DFT results

We ran GFN1-xTB (tight binding) on SiC in P-6m2 and found that its density of states within about 0.2 eV of the Fermi level is 0.405 states/eV per atom, its mean Fermi velocity is 5.684 10⁵ m/s and its energy relative to the R3m structure is 1356 meV/atom.